Computed values

compound & method & remark & rate per path of hopping on the terrace (25 °C) [s⁻¹] & rate per path of hopping on the terrace (100 °C) [s⁻¹] & rate per path of hopping on the terrace (250 °C) [s⁻¹] & rate per path of hopping on the terrace (400 °C) [s⁻¹] \\
\hline
single Au adatom at a type-A step edge (square microfacet) of Cu(111) & transition-state theory on r²SCAN+rVV10 & this method missed its lab check on barriers; only a scale, as the barrier is under 3 kT & 7.5e+10 & 1.3e+11 & 2.4e+11 & 3.4e+11 \\